Simulation summary

When ordered Ga0.6Al0.4P0.8Sb0.2 in Imm2 is calculated with DFT-HSE06, the calculated energy band gap is 1.47 eV. When Hf at the Zr position (Hf_{Zr}) in ZrScF6 in Fm-3m (1 in 4) is calculated with MS-PBEl (remark: doubtful: it includes the strain energy of another functional's geometry), the energy of substitution is 0.13 eV. We ran SG4 on a (3 1 1)-oriented cubic calcium fluoride surface (6.5 Å film) and found that its E_vac − E_CBM is 1.63 eV. When a (11-20)-oriented TlGdSe2 surface in R-3m (4.1 Å film) is calculated with DFT-HSE06, the maximum local spin moment is 6.892 Bohr magnetons. We ran DFT-HSE06 on Rb2HOCl in P21/m and found that its mean atomic volume is 25.0 Å³ per atom. We ran DFT-PBEsol on Zn6CdO7 in C2 and found that its calculated largest energy gap near the Fermi level is 0.368 eV and its calculated occupied-unoccupied gap is 0.368 eV. When Ba substituting for Rb in Cs3RbBr4 in I4/mmm (1 in 5) is calculated with MACE-MPA-0 (machine-learned potential), the energy of substitution is -0.32 eV. When a (1 0 1)-oriented FeHf4Si surface in P4/mcc (8.2 Å film) is calculated with r2SCAN+rVV10, the DOS within ~0.2 eV of EF is 0.961 states/eV per atom.